Simulation summary

- TiWO5 in Pmn21, (100) surface, 5.7 Å film: r2SCAN ionization potential 7.2 eV
- Ga4Se3S, sheet: HSE06@PBE (remark: doubtful) ionization potential 6.4 eV
- W3MoS7Te in Cm, sheet, 1 layer: r2SCAN+D3(BJ) (remark: doubtful) ionization potential 5.4 eV
- BaSeS in Cc, (010) face, 9.6-Å-thick slab: PBE+D3(BJ) ionization potential 4.4 eV
- Bi2Sb2SeSTe4, 2D sheet: r2SCAN+D3(BJ) (remark: doubtful) ionization potential 5.9 eV
- α-Ga2O3, (10-11) face, 4.2-Å-thick slab: HSE06@PBE ionization potential 8.4 eV
- InBAs2 in R3m, (11-20) surface, 5.7 Å film: revPBE+D3(BJ) ionization potential 4.0 eV
- SnPtTeSSe2, 2D sheet: r2SCAN (remark: doubtful) ionization potential 5.6 eV
- Cs2InAlBr4Cl2 in I4/mmm, (100) face, 7.9-Å-thick slab: PBEsol (remark: doubtful: the cells may differ in a second way, such as a distortion that only some of them made, so their differences needn't come from the stated change) ionization potential 5.8 eV
- ZrSn3Se8 in P-3m1, 2D sheet, 2-layer stack: LAK ionization potential 6.4 eV
- γ-GaSe, 2D sheet, 2-layer stack: HSE06@PBE ionization potential 5.8 eV [observed: GaSe (phase not stated): ionisation energy = 5.4 eV]
- beta-Si3N4 in P63/m, (0001) surface, 4.4 Å film: r2SCAN ionization potential 6.0 eV
- O1-NiO2 in P-3m1, 2D sheet, 2-layer stack: LDA+U ionization potential 8.8 eV
- Al2GeSiO7 in Cm, (010) face, 11.8-Å-thick slab: HSE06@PBE ionization potential 8.5 eV
- Janus SnSSe in P3m1, sheet, 2 layers: RPBE+D3 (remark: doubtful) ionization potential 5.8 eV
- MgCdSe2 in I-42d, (110) surface, 8.5 Å film: PBE ionization potential 6.1 eV
- beta-Mg2Si, (110) face, 11.2-Å-thick slab: WC ionization potential 3.9 eV
- In2TeSe in Cm, 2D sheet, 2-layer stack: PBE+D3(BJ) (remark: doubtful) ionization potential 5.2 eV
- Na2Te in Fm-3m, (110) surface, 10.4 Å film: LDA ionization potential 4.9 eV
- In2PAs in R3m, (11-20) face, 10.6-Å-thick slab: r2SCAN ionization potential 5.2 eV
- BiSbSe2Te in P2/m, sheet, 1 layer: HSE06@PBE ionization potential 5.8 eV
- ZrO2 in Pca21, (100) face, 10.5-Å-thick slab: PBE (remark: doubtful: the cells may differ in a second way, such as a distortion that only some of them made, so their differences needn't come from the stated change) ionization potential 7.3 eV
- As2Se3 in C2/m, sheet, 1 layer: PBE+D3(BJ) ionization potential 5.1 eV
- RhMnS4 in P21/c, (010) surface, 11.0 Å film: vdW-DF-C09 (remark: doubtful) ionization potential 4.9 eV